Simulation summary

Formula; Space group; Method; Remark; Result
Al4RuLaSi2; P4/mmm, no. 123; r²SCAN; -; "C11 178 GPa; C12 75.0 GPa; C13 63.8 GPa; C33 174 GPa; C44 63.2 GPa; C66 58.1 GPa"
PdTa3N; Cmcm, no. 63; r²SCAN; -; "mean atoms-in-molecules (AIM) charge on Ta 1.12 e; mean atoms-in-molecules (AIM) charge on Pd -1.46 e; mean atoms-in-molecules (AIM) charge on N -1.91 e"
LaKS2; P63/mmc, no. 194; r2SCAN+rVV10; -; "effective mass of conduction electrons within the a–b plane 0.77 mₑ; electron effective mass along [001] 0.71 mₑ"
InRb2CsP2; Ibam, no. 72; HSE; -; computed electronic band gap 1.30 eV
TaSn2MnO8; Cmmm, no. 65; r2SCAN+U; -; heat of formation -2.31 eV per atom
Tl2TbTmS4; P2/m; r2SCAN+rVV10; -; mean atomic volume 25.4 Å³/atom
AlTlNa2O4; I-4, no. 82; HSE; -; "computed min. direct gap 3.40 eV; computed Eg^SOC 3.06 eV; computed Eg^dir (with SOC) 3.39 eV"
BaZnC2N4; Pbca, no. 61; r²SCAN; -; "mean Bader basin volume V_Bader of Ba 25.4 Å^3; mean Bader basin volume V_Bader of Zn 11.5 Å^3; mean Bader basin volume V_Bader of C 7.0 Å^3; mean Bader basin volume V_Bader of N 17.8 Å^3"
HfPuO3; Pnma, no. 62; r²SCAN; -; "Hf–O nearest-neighbor distance 2.09 angstrom; Pu–O nearest-neighbor distance 2.46 angstrom"
Ti2Cu2Zn; I4/mmm; r²SCAN; -; heat of formation -0.14 eV per atom
UPbNa2Se4; P2/m, no. 10; r2SCAN+rVV10 shifted to the HSE06 gap; -; "refractive index (589 nm, nearly ⊥ bc plane) 2.52; refractive index n for 589 nm light polarised at 5° to the c axis 2.83; RI at 589 nm (along b) 2.92"
UO2Cl2·H2O; P21/m, no. 11; r2SCAN shifted to the HSE06 gap + spin-orbit coupling; -; "energy at which direct absorption first reaches 1 per micrometre 3.90 eV; computed onset energy in excess of the band gap Eg 0.10 eV; energy at which direct absorption first reaches 10 per micrometre 4.25 eV; 589 nm absorption coefficient due to k-conserving transitions 0.00 per μm; ideal solar cell efficiency for a 0.5 μm thick absorber with direct absorption only 0.1 %"
BiLiKCs; R3m, no. 160; r2SCAN+rVV10; -; "hole effective mass in the ab plane 0.93 mₑ; hole effective mass along c 31 mₑ"
Zn3RhSr2Ge4; P-4m2, no. 115; r²SCAN; metallic, and in good metals electrons carry most of the heat; "Pugh's ratio B/G 2.49; speed of sound (longitudinal) 4.15 km s⁻¹; transverse elastic wave velocity vt 2.13 km s⁻¹; Debye velocity 2.38 km s⁻¹; θD 262 K; minimal lattice thermal conductivity (k_min) 0.64 W/mK"
garnet-type Sc2Sr3Ge3O12; -; r²SCAN; -; "mean atoms-in-molecules (AIM) charge on Sr 1.63 e; mean atoms-in-molecules (AIM) charge on Sc 2.15 e; mean atoms-in-molecules (AIM) charge on Ge 2.43 e; mean atoms-in-molecules (AIM) charge on O -1.37 e"
Sc8Rh; I4/mmm; r²SCAN; -; "mean Bader basin volume V_Bader of Sc 19.8 Å^3; mean Bader basin volume V_Bader of Rh 37.5 Å^3"
K5CsF6; C2/m, no. 12; r²SCAN; -; "mean atoms-in-molecules (AIM) charge on Cs 0.88 e; mean atoms-in-molecules (AIM) charge on K 0.87 e; mean atoms-in-molecules (AIM) charge on F -0.88 e"
C12H14N2O6S; C2/c; r2SCAN+rVV10 shifted to the HSE06 gap; -; "principal refractive index at 589 nm (16° from a) 1.53; refractive index n for 589 nm light polarised at 36° to the c axis 1.80; RI at 589 nm (along b) 1.82"
AlCuFeTi; F-43m, no. 216; r²SCAN; -; mean atomic volume 13.2 Å³/atom
AlPt3RbO8; Cm, no. 8; r²SCAN; -; "electron DOS mass mde 6.6 mₑ; conduction band effective density of states Nc at 300 K 4.2e+20 cm⁻³; CB1–CB2 separation 0.20 eV; hole effective mass mp* 2.9 mₑ; mdh* 3.7 mₑ; NV (300 K) 1.8e+20 cm⁻³"
SnP2O6F2; P-3, no. 147; r2SCAN+rVV10; -; "electron DOS mass mde 0.73 mₑ; conduction band effective density of states Nc at 300 K 1.6e+19 cm⁻³; CB1–CB2 separation 3.27 eV; hole effective mass mp* 4.9 mₑ; mdh* 13 mₑ; NV (300 K) 1.2e+21 cm⁻³"
CrMo2; P-3m1, no. 164; r²SCAN; -; "Mo 4d partial density of states at the Fermi level per eV per Mo atom 0.24; Cr 3d partial density of states at the Fermi level per eV per Cr atom 0.29"
TiP3O9; Cc; r2SCAN+U; -; "C11 116 GPa; C12 30.5 GPa; C13 18.9 GPa; C22 107 GPa; C23 31.6 GPa; C33 79.7 GPa"
Al3Sr5F19; I4/m, no. 87; r²SCAN; -; electron effective mass m* 0.57 mₑ